* Cl-doped amorphous In-Ga-O (one Cl_O, In:Ga = 1:1), 3-fold O site, pre-defect distances 1.84/1.86 Å to Ga and 2.08 Å to In: r2SCAN (remark: a learned potential made the glass; not checked against measurements; one site in one model; includes a lasting rearrangement of the glass) incorporation energy of ½Cl2 into the O vacancy (initial charge 0, final charge +1, Fermi energy at the CBM, negative if exothermic) -2.02 eV, incorporation energy of ½Cl2 into the O vacancy (initial charge +2, final charge +1, Fermi energy at the CBM, negative if exothermic) -0.93 eV
* N on O's site in amorphous Ga2O3, at an O site originally bonded to Ga at 1.86 Å, Ga at 1.94 Å, Ga at 2.05 Å, Ga at 2.08 Å: HSE06 (remark: a learned potential made the glass; not checked against measurements, and a related check on crystals missed; one site in one model) incorporation energy of ½N2 into the O vacancy (initial charge 0, final charge -1, Fermi energy at the CBM, negative if exothermic) -0.59 eV, incorporation energy of ½N2 into the O vacancy (initial charge +2, final charge -1, Fermi energy at the CBM, negative if exothermic) -1.80 eV
* Cl_O defect in amorphous InGaZnO4 with a low mass density of 4.75 g cm⁻³, O site with d(O–Ga) = 1.83 Å, d(O–Zn) = 2.00 Å, d(O–In) = 2.06 Å in the defect-free cell: DD-PBE0 (remark: a learned potential made the glass; not checked against measurements; one site in one model) incorporation energy of ½Cl2 into the O vacancy (initial charge 0, final charge +1, Fermi energy at the CBM, negative if exothermic) -1.56 eV, incorporation energy of ½Cl2 into the O vacancy (initial charge +2, final charge +1, Fermi energy at the CBM, negative if exothermic) -3.46 eV
* N-doped amorphous In-Ga-O (one N_O, In:Ga = 1:2), at the oxygen position bound to gallium at 1.90, 1.90 and 1.97 Å and to indium at 2.54 Å before defect formation: HISS (remark: a learned potential made the glass; not checked against measurements, and a related check on crystals missed; one site in one model) incorporation energy of ½N2 into the O vacancy (initial charge 0, final charge -1, Fermi energy at the CBM, negative if exothermic) -2.48 eV, incorporation energy of ½N2 into the O vacancy (initial charge +2, final charge -1, Fermi energy at the CBM, negative if exothermic) -3.29 eV
* F on O's site in amorphous In-Ga-Zn oxide (In:Ga:Zn = 3:2:1), at an O site originally bonded to Ga at 1.88 Å, Ga at 1.89 Å, In at 2.25 Å, In at 2.29 Å: HSE06 (remark: a learned potential made the glass; not checked against measurements; one site in one model) incorporation energy of ½F2 into the O vacancy (initial charge 0, final charge +1, Fermi energy at the CBM, negative if exothermic) -4.26 eV, incorporation energy of ½F2 into the O vacancy (initial charge +2, final charge +1, Fermi energy at the CBM, negative if exothermic) -4.67 eV
* O-site F dopant in amorphous InGaZnO (In/Ga/Zn = 2/1/2), O site with d(O–Ga) = 1.90 Å and d(O–Zn) = 2.05, 2.05, 2.05 Å in the defect-free cell: HSE06 (relaxed in HSE06) (remark: a learned potential made the glass; not checked against measurements; one site in one model) incorporation energy of ½F2 into the O vacancy (initial charge 0, final charge +1, Fermi energy at the CBM, negative if exothermic) -5.04 eV
* Cl-doped amorphous In-Zn-O (one Cl_O, In:Zn = 1:1), in place of an O atom that was bonded to four In atoms at 2.10, 2.14, 2.17 and 2.18 Å: HSE06 (relaxed in HSE06) (remark: a learned potential made the glass; not checked against measurements; one site in one model) incorporation energy of ½Cl2 into the O vacancy (initial charge 0, final charge +1, Fermi energy at the CBM, negative if exothermic) -1.50 eV, incorporation energy of ½Cl2 into the O vacancy (initial charge +2, final charge +1, Fermi energy at the CBM, negative if exothermic) -0.98 eV
* N on O's site in amorphous In-Ga-Zn oxide (In:Ga:Zn = 1:1:2), at an O site originally bonded to Zn at 1.94 Å, Zn at 2.00 Å, In at 2.12 Å, Ga at 2.14 Å: DD-PBE0 (remark: a learned potential made the glass; not checked against measurements, and a related check on crystals missed; one site in one model) incorporation energy of ½N2 into the O vacancy (initial charge 0, final charge -1, Fermi energy at the CBM, negative if exothermic) -0.45 eV, incorporation energy of ½N2 into the O vacancy (initial charge +2, final charge -1, Fermi energy at the CBM, negative if exothermic) -2.45 eV
* Cl-doped amorphous In-Zn-O (one Cl_O, In:Zn = 1:3), at the oxygen position bound to zinc at 1.98, 2.03 and 2.04 Å and to indium at 2.06 Å before defect formation: r2SCAN (remark: a learned potential made the glass; not checked against measurements; one site in one model) incorporation energy of ½Cl2 into the O vacancy (initial charge 0, final charge +1, Fermi energy at the CBM, negative if exothermic) -1.87 eV, incorporation energy of ½Cl2 into the O vacancy (initial charge +2, final charge +1, Fermi energy at the CBM, negative if exothermic) -0.82 eV
* O-site Cl dopant in amorphous InGaZnO (In/Ga/Zn = 1/3/2), O site, original bond lengths Ga–O 1.85 Å, In–O 2.06 and 2.12 Å, Zn–O 2.47 Å: HISS (remark: a learned potential made the glass; not checked against measurements; one site in one model) incorporation energy of ½Cl2 into the O vacancy (initial charge 0, final charge +1, Fermi energy at the CBM, negative if exothermic) -0.57 eV, incorporation energy of ½Cl2 into the O vacancy (initial charge +2, final charge +1, Fermi energy at the CBM, negative if exothermic) -2.59 eV
* O-site N dopant in amorphous InGaZnO (In/Ga/Zn = 5/1/6), on the oxygen site formerly bound to zinc at 1.97 and 2.33 Å and to indium at 2.05 and 2.12 Å: DD-PBE0 (remark: a learned potential made the glass; not checked against measurements, and a related check on crystals missed; one site in one model) incorporation energy of ½N2 into the O vacancy (initial charge 0, final charge -1, Fermi energy at the CBM, negative if exothermic) 0.73 eV, incorporation energy of ½N2 into the O vacancy (initial charge +2, final charge -1, Fermi energy at the CBM, negative if exothermic) 0.32 eV
* F-doped amorphous In-Ga-O (one F_O, In:Ga = 2:1), 3-fold O site, pre-defect distances 1.86/1.94 Å to Ga and 2.26 Å to In: HSE06 (remark: a learned potential made the glass; not checked against measurements; one site in one model) incorporation energy of ½F2 into the O vacancy (initial charge 0, final charge +1, Fermi energy at the CBM, negative if exothermic) -5.19 eV, incorporation energy of ½F2 into the O vacancy (initial charge +2, final charge +1, Fermi energy at the CBM, negative if exothermic) -3.57 eV